ωB97M-V/SMD//B3LYP-D4 with 12 explicit outer waters predicts that [WO3(C2H4NO2)2]2- in aqueous media (octahedral, singlet, ligand bound by 2 amine N and 1 carboxyl O; ligand, in any protonation state: glycinate) has a sum of IAO charges on the outer-shell water molecules of -0.55 e.
HSE06 on r²SCAN geometries gives the nearest metal to an H on metal at an O vacancy holding two H (charge 0) in a-GaZnO (Ga:Zn = 2:1) (remark: such values missed their lab check; a learned potential made the glass) a site-averaged magnitude of the ⁷¹Ga NMR quadrupolar coupling C_Q (15 such Ga sites) of 20.2 MHz, a smallest magnitude of the ⁷¹Ga quadrupole coupling constant C_Q over 15 sites where the metal is Ga of 7.5 MHz, a maximum absolute ⁷¹Ga quadrupolar coupling constant C_Q among 15 sites where that atom is Ga of 35.0 MHz and a SD (1σ) of absolute ⁷¹Ga C_Q values (15 Ga sites) of 6.8 MHz.
PBEsol ΔSCF on r²SCAN+rVV10 geometries gives an N atom (bonded to 2 C and Si, and to Si of the surface) of intact adsorbed SiMe3(NMe2) on bare Si(111), with adatoms and rest atoms (2×2) (coverage 0.65 per nm²) (remark: not checked against measurements; the real surface's full reconstruction is left out) a N 1s core-level shift relative to N bonded to 2 C and one Si in gas-phase SiMe3(NMe2) of 1.60 eV.
DD-r²SCAN predicts that the oxygen–vacancy complex (O_As–V_Al) in B3 aluminum arsenide (minimum-energy configuration at every charge state) (remark: the spin is unsure; not checked against measurements) has an E(0/-) - E_VBM of 0.81 eV, a rate of change with pressure of ET − EV for the (0/-1) level of -11 meV/GPa and a pressure coefficient of the depth of the (0/-1) charge transition level below the conduction band edge of -7 meV/GPa.
B3LYP-D4/C-PCM with no outer waters gives the uncharged aqueous species [Pt(CH2N5)2(H2O)2] (square planar, singlet, ligand bound by 2 ring N; ligand, in any protonation state: 5-aminotetrazolate) a bond length r(O-H) at the H bearing the most positive charge of 0.974 Å, an E_ZPE of 419.6 kJ/mol and a Pt coordination number of 4.
rev-vdW-DF2 predicts that a single oxygen adatom on a bare RuO2(110) surface (remark: the same calculation in r2SCAN+rVV10 missed its lab check on barriers) has an Ed (hopping, easiest direction) of 1.146 eV.
r²SCAN+rVV10 gives a shorted capacitor of polar (Pca21) Hf0.5Zr0.5O2 (001) between W(110) electrodes (8 cation planes thick, ordered alloy, bcc W strained to fit the film, abrupt single-domain model, polarization counted from cubic fluorite, polarized from bottom to top, with one added H atom between cation planes 6 and 7 from the bottom, one per 79 Å², neutral cell, planes counted from the interface that the polarization points away from) (remark: not checked against measurements) an average Bader charge of the cations in cation plane 7 of 2.66 e and an average Bader charge of the cations in cation plane 8 of 2.24 e.
r2SCAN gives missing O atom near the interface of a GeO2 film on Ge(001) (5.1 Å into the amorphous GeO2 from interface 2, total charge 0, reaction: Ge-Ge + H2O → Ge-OH + H-Ge) (remark: one path at one site in one model; may include a change elsewhere in the stack; the top is that of the reactants' approach, before the bond breaks; not checked against measurements) a forward activation energy of 0.60 eV and a back-reaction barrier, Eb,rev of 1.21 eV.
r²SCAN with semicore states predicts that an O atom (bonded to 1 In and 2 Ga at 1.84 to 2.12 Å) in amorphous In-Ga oxide (In:Ga = 1:5) (defect-free, quenched sample 8) (remark: such values missed their lab check; a learned potential made the glass) has a NQCC C_Q for ¹⁷O of 5.01 MHz.
HISS gives a nitrogen atom occupying an oxygen lattice site in rutile tin dioxide (P4_2/mnm) (spin magnetic moments of 1 and 0 μB in charge states 0 and -1, respectively) (remark: such values missed their lab check) an emission FWHM at 0 K for hole capture in charge state -1 of 0.53 eV.
r2SCAN predicts that cleavage along the (111) plane of cubic hafnium carbide (Fm-3m) (cleavage between adjacent Hf and C planes spaced 1.34 Å apart) (remark: r2SCAN probably overstates the clean faces' magnetism) has a tensile stress across the cleavage plane when rigidly opened by 1.05 Å of 64.4 GPa, a tensile stress across the cleavage plane when rigidly opened by 1.4 Å of 51.6 GPa, a tensile stress across the cleavage plane when rigidly opened by 1.9 Å of 29.2 GPa, a tensile stress across the cleavage plane when rigidly opened by 2.6 Å of 7.87 GPa and a tensile stress across the cleavage plane when rigidly opened by 3.6 Å of 1.97 GPa.
harmonic transition-state theory on r²SCAN+rVV10//rev-vdW-DF2 predicts that the reaction Si2H6* → 2 SiH3* on Si-terminated tetragonal WSi2(112) precovered with 8.0 Cl per nm² (1.24 nm² cell) (remark: the same calculation in rev-vdW-DF2 missed its lab check on clean surfaces' barriers; the layer has a lower arrangement that the search missed; the surface itself rearranges; may include a further rebuilding of the surface; no saddle, and the path may rise further) has a log10 of the reactive sticking probability at 300 °C, assuming no blocking by the layer of -23.4.